crystal & symmetry & case & method & remark & result \\
\hline
MgCdSe2 & P3m1 & neutral H interstitial, 36-atom cell & r2SCAN+D3(BJ)-ATM & doubtful: the moment doesn't fit the electron count, so bands are partly filled on this k-mesh & total magnetization of the cell 0.750 μB; largest atomic spin magnetic moment 0.075 μB \\
Si & I-43m & P substituting for Si (site 2 of 4), 2.17% P & SCAN & doubtful & total magnetization of the cell 0.001 μB; largest atomic spin magnetic moment 0.000 μB \\
willemite-II Si$_3$N$_4$ & - & neutral native N interstitial ($\mathrm{N_{i}}$), 28-atom cell & r2SCAN+rVV10 & - & total magnetization of the cell 1 μB; largest atomic spin magnetic moment 0.373 μB \\
Li$_2$IrReO$_6$ & R$\bar{3}$ & neutral Re vacancy ($\mathrm{V_{Re}}$), 40-atom cell & revPBE & - & total magnetization of the cell 5 μB; largest atomic spin magnetic moment 0.717 μB \\
vacancy-ordered double perovskite Rb2TeBr6 & Fm-3m & neutral Br interstitial, 36-atom cell & DFT-PBE & - & total magnetization of the cell 1 μB; largest atomic spin magnetic moment 0.346 μB \\
ordered Hf$_{0.75}$Zr$_{0.25}$O$_2$ & I$\bar{4}$2m & neutral Hf vacancy ($\mathrm{V_{Hf}}$) (site 2 of 2), 24-atom cell & DFT-PBE & doubtful & total magnetization of the cell 4.001 μB \\
cubic PdCs$_2$I$_6$ & Fm$\bar{3}$m, cubic & neutral V$_{\mathrm{Pd}}$, simulation box of 36 atoms & DFT-r2SCAN & doubtful: the moment doesn't fit the electron count, so bands are partly filled on this k-mesh & total magnetization of the cell 2.497 μB; largest atomic spin magnetic moment 0.191 μB \\
fluoroperovskite CsCaF$_3$ & - & neutral Cs vacancy ($\mathrm{V_{Cs}}$), 35-atom cell & DFT (LDA) & - & total magnetization of the cell 1 μB; largest atomic spin magnetic moment 0.057 μB \\
H$_2$FeO$_2$ & - & Co on the Fe site ($\mathrm{Co_{Fe}}$) in a sheet, 1 in 7 & DFT-r2SCAN & doubtful: the moment doesn't fit the electron count, so bands are partly filled on this k-mesh & total magnetization of the cell 27.22 μB; largest atomic spin magnetic moment 3.720 μB \\
K$_3$NbO$_8$ & I$\bar{4}$2m & neutral K vacancy ($\mathrm{V_{K}}$) (12-fold site), 24-atom cell & AM05 & - & total magnetization of the cell 1 μB; largest atomic spin magnetic moment 0.120 μB \\
ordered RuGe$_{0.5}$Si$_{0.5}$ & P2$_1$ & Co on the Ru site ($\mathrm{Co_{Ru}}$) (next to 3 Ge, 6 Ru and 4 Si), 1 in 16 & DFT-PBE & - & total magnetization of the cell 1 μB; largest atomic spin magnetic moment 0.810 μB \\
ordered MoSe$_{0.5}$Te$_{1.5}$ & P3m1 & neutral Te vacancy ($\mathrm{V_{Te}}$) (site 2 of 6), 36-atom cell & HSE06@PBE & - & total magnetization of the cell 2 μB; largest atomic spin magnetic moment 0.586 μB \\
Hg$_2$ZnTeS$_2$ & Cm & neutral Te antisite on the Zn site ($\mathrm{Te_{Zn}}$), 30-atom cell & DFT-r2SCAN & - & total magnetization of the cell 0.000 μB; largest atomic spin magnetic moment 0.000 μB \\
rutile TiO$_2$ & - & neutral O vacancy ($\mathrm{V_{O}}$), 24-atom cell & DFT-PBEsol & doubtful: the moment doesn't fit the electron count, so bands are partly filled on this k-mesh & total magnetization of the cell 0.794 μB; largest atomic spin magnetic moment 0.152 μB \\
matlockite (PbFCl) & P4/nmm & In on the Pb site ($\mathrm{In_{Pb}}$), under -1.5% of biaxial strain in the (001) plane, 25% In & optB86b-vdW & doubtful & total magnetization of the cell 0.061 μB; largest atomic spin magnetic moment 0.027 μB \\
calcite-type ScBO3 & R-3c & Ge substituting for B, 1 in 8 & DFT-PBEsol & - & total magnetization of the cell 1 μB; largest atomic spin magnetic moment 0.126 μB \\
KI & Fm-3m & Te substituting for I, 1 in 16 & DFT-PBE & - & total magnetization of the cell 0.998 μB; largest atomic spin magnetic moment 0.410 μB \\
ordered Ga$_{0.5}$Al$_{0.5}$N & P3m1 & Zn on the Al site ($\mathrm{Zn_{Al}}$) (site 2 of 3), 8.33% Zn & DFT (LDA) & doubtful: the moment doesn't fit the electron count, so bands are partly filled on this k-mesh & total magnetization of the cell 0.701 μB; largest atomic spin magnetic moment 0.195 μB \\
ScBi$_2$FeO$_6$ & R3 & neutral Bi vacancy ($\mathrm{V_{Bi}}$) (site 1 of 2), 30-atom cell & DFT-PBE & - & total magnetization of the cell 11.99 μB; largest atomic spin magnetic moment 3.893 μB \\
Sc$_2$ZnSnO$_6$ & R3 & N on the O site ($\mathrm{N_{O}}$) (site 2 of 2), 8.33% N & DFT-r2SCAN & - & total magnetization of the cell 1 μB; largest atomic spin magnetic moment 0.549 μB \\
K$_4$SnTe$_4$ & P$\bar{4}$3m & As on the Te site ($\mathrm{As_{Te}}$), 12.5% As & DFT (LDA) & - & total magnetization of the cell 1 μB; largest atomic spin magnetic moment 0.795 μB \\
Cs$_2$CdPbF$_6$ & Fm$\bar{3}$m & neutral Cs vacancy ($\mathrm{V_{Cs}}$), 40-atom cell & DFT-r2SCAN & - & total magnetization of the cell 1 μB; largest atomic spin magnetic moment 0.051 μB \\
Sc$_2$Ge$_2$Te$_5$ & P$\bar{3}$m1 & neutral Sc vacancy ($\mathrm{V_{Sc}}$), 36-atom cell & rev-vdW-DF2 & doubtful: the moment doesn't fit the electron count, so bands are partly filled on this k-mesh & total magnetization of the cell 0.778 μB; largest atomic spin magnetic moment 0.087 μB \\
GeSi5N8 & R-3m & neutral N vacancy (next to 4 Si), 28-atom cell & DFT-PBE & doubtful: the moment doesn't fit the electron count, so bands are partly filled on this k-mesh & total magnetization of the cell 0.616 μB; largest atomic spin magnetic moment 0.111 μB \\